Computed values

GGA-PBEsol run on C40 TaSi2 in P6222, r2SCAN structure finished: (ρ₀λ)_a, constant mean free path = 19.4 ×10⁻¹⁶ Ω m², product of bulk resistivity and electron mean free path for current along c, with constant mean free path = 20.1 ×10⁻¹⁶ Ω m², resistivity scaling figure of merit ρλ (constant-λ approximation, from orientation-averaged σ) = 19.6 ×10⁻¹⁶ Ω m²
LAK run on Cu1 Zr2 in C2/m, r2SCAN-relaxed structure, b < c < a finished: resistivity scaling figure of merit ρλ (constant-λ approximation, from orientation-averaged σ) = 16.2 ×10⁻¹⁶ Ω m²